Calculated properties

C2H6N4Se2 (space group #14), P = 3 GPa; DD-RSH-CAM; theoretical band gap Eg 2.7 eV
Hf4GaS8 (space group F-43m); BLYP; bulk modulus 37 GPa
TaMo5W3 (space group #44); r2SCAN; D(E) averaged from about 0.2 eV below to about 0.2 eV above EF 0.427 states/eV per atom
PtCo2PdNi4 (space group #47), ε_[100] = +1%, uniaxial; EAM (force field); strain energy Es 0.325 meV/atom; uniaxial normal stress (compression negative) 0.911 GPa
AuPSe2 (space group #6); r2SCAN+D3(BJ) (remark: doubtful: the gap is so narrow that the bands may be crossed or inverted); theoretical minimum direct energy gap 0.336 eV
lead telluride (PbTe) (space group #63); LDA; Voigt–Reuss–Hill shear modulus 21.32 GPa; Young's modulus (Voigt–Reuss–Hill average) 55.43 GPa; ΔE relative to the NiAs-type structure 1.82 meV/atom; Poisson's ratio (Voigt–Reuss–Hill average) 0.300; aggregate compressional wave velocity VP 2.998 km/s; transverse acoustic velocity vT in polycrystalline form 1.603 km/s [measured: PbTe (Fm-3m): shear modulus = 22.6 GPa, Young's modulus = 54.1 GPa (300 K, ultrasonic pulse-echo), Poisson's ratio = 0.26, longitudinal speed of sound = 2910 m/s (300 K, ultrasonic pulse-echo); PbTe (NaCl type, Fm-3m): transverse speed of sound = 1600 m/s]
cadmium metasilicate (CdSiO3) (space group #148); HSE06+BSE; n_BSE(589 nm) 1.953 [measured: CdSiO3 (orthorhombic): refractive index = 1.739 (at 589 nm)]
Ni9ZnSn2 (space group #123); PET-OMat-S (machine-learned potential); Voigt–Reuss–Hill shear modulus 69.97 GPa; Young's modulus (Voigt–Reuss–Hill average) 184.2 GPa; elastic modulus C11 229.3 GPa; elastic modulus C12 132.4 GPa; elastic modulus C13 140.6 GPa; elastic modulus C33 220.5 GPa
Zn3HgSe4 (space group #25); PBEsol; bulk modulus 61 GPa
Cu2SiSe4 (space group #121), +1.6% (110) biaxial strain; LDA; D(E) averaged from about 0.2 eV below to about 0.2 eV above EF 0.807 states/eV per atom
CaLaCu2Si4 (space group #38); PET-OMat-S (machine-learned potential); heat of formation -0.5 eV per atom
Cu2HgTiS4 (space group #121), ε_[100] = +0.75%, uniaxial; r2SCAN (remark: doubtful); hole eff. mass (directional harmonic avg.) 0.971 m_e
Al7P2As4Sb (space group #160), P = 4 GPa; r2SCAN; lattice parameter along the a axis 3.956 angstrom; lattice constant c 68.03 angstrom; theoretical density 3.632 g/cm^3; mean NN distance 2.400 angstrom; mean distance between the aluminum site and the 4 closest atoms 2.427 angstrom
BaGe4O9 (space group P321); r2SCAN+rVV10; theoretical band gap Eg 4.0 eV
TlIrS2 (space group #194); PBEsol; elastic modulus C33 68.44 GPa; elastic modulus C44 18.78 GPa; Poisson's ratio (Voigt–Reuss–Hill average) 0.350; aggregate compressional wave velocity VP 3.347 km/s; transverse acoustic velocity vT in polycrystalline form 1.609 km/s; elastic Debye temperature θD 199.1 K
CdZn2Se2Te (space group #156); r2SCAN0; theoretical band gap Eg 1.7 eV